Hf(CpH) adsorbed on Hf/N-terminated HfN(100) by rev-vdW-DF2 (remark: some starts fell apart, so it may be short-lived) -> minimum bond length from adsorbed-species hafnium to surface nitrogen 2.16 angstrom, nearest-neighbour distance from adsorbate Hf to surface Hf 3.04 angstrom, minimum bond length from adsorbed-species carbon to surface hafnium 2.53 angstrom, longest intra-adsorbate Hf-C bond length 2.67 angstrom, length of the longest C-C bond within the adsorbed species 1.55 angstrom
reaction N2H4* → 2 NH2* on Ru(10-15) precovered with 0.6 cymene per nm², 1.69 nm² cell, cymene: p-cymene by RPBE//rev-vdW-DF2 (remark: not checked against measurements; the search may have missed a lower arrangement of the layer) -> reaction energy with each species adsorbed separately -2.50 eV
one Sn atom on free-standing monolayer 1H-MoTe2 with one Mo vacancy by HSE06+rVV10 on r2SCAN+rVV10 geometries (remark: not checked against measurements; a trap on the path costs more to leave; leaving the opening costs more) -> cross-layer diffusion barrier starting at the landing site 0.26 eV
wurtzite ZnO (P63mc), Os on Zn's site, net spin 2 μB at charge +2 and 3 μB at charge +1, in a metastable form at charge +2 by HISS + one-dimensional multiphonon theory with HSE06 coupling (remark: a lower electronic state was found; the spin is unsure; from an extrapolated curve; other routes probably dominate; near or past the s-wave limit, so it only shows fast capture; such values missed their lab check badly, and real capture can be far faster) -> direct multiphonon electron capture cross-section at 300 K, charge state +2 5.9e-13 cm²
Ga vacancy near the pseudomorphic Al0.25Ga0.75N/GaN(0001) interface, 3.5-Å depth in Al0.25Ga0.75N relative to interface 2, where Al0.25Ga0.75N meets the (000-1) N-face of GaN, 4 bonds to N by HSE06 (remark: one site in one model; the defect moves or rebonds away from this site; includes a wider rearrangement of the stack; this method missed its lab check; includes rebonding) -> mass-weighted distortion ΔQ (+3/0) 11.4 amu^½ Å
clean (110) facet of NiAl, ordered monolayer of the thiol C10H5F17S (R-SH → RS* + ½ H2, R = 1H,1H,2H,2H-perfluorodecyl) by optB88-vdW on rev-vdW-DF2 geometries (remark: not checked against measurements; a small difference, which magnifies errors) -> differential reaction energy per molecule from 2.47 to 2.89 molecules/nm² (negative = favorable) -2.6 eV, differential reaction energy per molecule from 2.89 to 3.46 molecules/nm² (negative = favorable) -2.1 eV
α-cristobalite SiO2(101) terminated by 4.9 non-geminal single silanol groups per nm², reaction O-Mn(C5H5)* + H2 → O-MnH* + CpH (co-reactant's ligand exchange; following O-H* + MnCp2 → O-Mn(C5H5)* + CpH; the grafted Mn is bonded to one O and one OH of the surface), 1.63 nm² slab cell by transition-state theory on rev-vdW-DF2//r2SCAN+rVV10 (remark: r2SCAN+rVV10 missed its lab check on barriers; a lower path may exist; a second program differs on some of this step's energies; the products lie above the transition state; the reference surface isn't in its lowest form; the reference surface relaxed to a lower form) -> log10 of the rate in s⁻¹ per unoccupied site for gas-phase reactant at 1 Torr crossing the barrier at 100 °C -10.1, log10 of the rate in s⁻¹ per unoccupied site for gas-phase reactant at 1 Torr crossing the barrier at 200 °C -7.2, log10 of the rate in s⁻¹ per unoccupied site for gas-phase reactant at 1 Torr crossing the barrier at 300 °C -5.3, log10 of the rate in s⁻¹ per unoccupied site for gas-phase reactant at 1 Torr crossing the barrier at 400 °C -4.0
the reaction AlH3(N(CH3)3)* → AlH3* + N(CH3)3* on Al/Rh-terminated RhAl(110) precovered with 15.8 Rh per nm², 1.01 nm² cell by harmonic transition-state theory on RPBE//rev-vdW-DF2 (remark: only an estimate, as no saddle converged; may be too fast, as any rise to the separated fragments isn't counted) -> log10 of the fraction of gas-phase collisions with the surface that lead to reaction at 300 °C 0.0
β-Si3N4(0001) with 6.0 OH and 6.0 NH per nm², band of the Si-O stretch of O bonded to Hf and Si (one mode per cell) at the reacting site after the step O-H* + Hf(NMe2)4 → O-Hf(NMe2)3* + HNMe2, 1.5 nm² cell by r2SCAN+rVV10 (remark: such values missed their lab check in r2SCAN+rVV10; the product may have lower forms) -> harmonic frequency ω 1008 1/cm, harmonic wavenumber with deuterium substituted for hydrogen 999 1/cm
WC (P-6m2, #187), boron trapped by the tungsten vacancy, boron with 2 C in its first coordination shell by PBEsol on rescaled r2SCAN geometries (remark: not checked against measurements) -> binding energy of interstitial boron to the vacancy excluding ZPE (positive for attraction) 1.80 eV, trapping energy of interstitial boron at the vacancy (positive if trapping is favourable, including r2SCAN zero-point energy) 1.82 eV
amorphous InZnO_x (In/Zn = 5/1), H atom (neighbours In at 1.87 Å (which has 5 O), In at 1.88 Å (3 O); nearest O at 2.59 and 2.63 Å) at an O vacancy holding two H (charge 0; as two H on metals; the missing O was bonded to 3 In; nearest metals In at 1.8 Å, In at 2.2 Å, In at 2.3 Å, In at 3.1 Å and In at 3.3 Å) by HSE06 on r2SCAN geometries (remark: such values missed their lab check, which had only other elements; a learned potential made the glass; includes a lasting rearrangement of the glass) -> ²H NMR quadrupolar coupling parameter C_Q 0.070 MHz, electric field gradient asymmetry parameter 0.21
bare θ-TaN(0001), ending in Ta, ordered monolayer of the phosphonic acid C8H19O3P (R-PO(OH)2 → RPO3H* + ½ H2, R = octyl), 3.36 molecules/nm², 1 per cell by rev-vdW-DF2 (remark: not checked against measurements) -> WF of the uncoated surface 5.30 eV
(01-12) surface of α-AlF3 at its hexacoordinate site, ligand transfer F* + Sn(acac)2 → acac* + SnF(acac), which hands acac to a top Al atom (originally bonded to 6 F), lateral cell area of 1.92 nm² by r2SCAN+rVV10 (remark: this method missed its lab check on barriers; a lower path may exist; the product has a lower form; the saddle may be that of another motion) -> overall barrier including desorption (largest rise from any state to a later one) 2.77 eV
ordered Hf0.5Zr0.5O2 (Pc, #7), Y at the Zr position paired with Y at the Hf position, polar orthorhombic phase, Hf and Zr in alternate (001) planes, charge -1, spin 1/2, about C1 symmetry, nucleus: Y with 8 O at 2.15 to 2.98 Å, part of the defect, 2.38 Å from the atom with the most spin by HSE06 (remark: this charge is never the stable one; the isotropic part lacks core polarization) -> ⁸⁹Y isotropic hyperfine coupling constant 1.07 MHz, anisotropic ⁸⁹Y hyperfine parameter b (A∥ = a + 2b) -0.59 MHz
•N≡Ga3 dangling bond with an added F, near the interface of Al2SiO5 on GaN(0001), 1.2 Å deep in GaN, interface 2, N-face (000-1) GaN/Al2SiO5 by TASK (remark: one site in one model; a metastable level in HSE06; a lower structure may be missing; the carrier is trapped on other atoms nearby; the same calculation in HSE06 missed its lab check) -> ε(+1/0) − E_VBM, GaN 0.03 eV
amorphous InGaO_x (In/Ga = 1/5), O atom (neighbours Ga at 1.83 Å (which has 4 O), Ga at 1.97 Å (5 O), In at 2.07 Å (4 O); 2.43 Å from the defect) at an O vacancy holding one H (charge +1; as H on metal; the missing O was bonded to 1 In and 2 Ga; nearest metals Ga at 1.7 Å, In at 2.2 Å, Ga at 2.8 Å, Ga at 3.0 Å and Ga at 3.3 Å) by HSE06 on r2SCAN geometries (remark: such values missed their lab check; a learned potential made the glass; includes a lasting rearrangement of the glass) -> ¹⁷O QCC (C_Q) 5.87 MHz, electric field gradient asymmetry parameter 0.60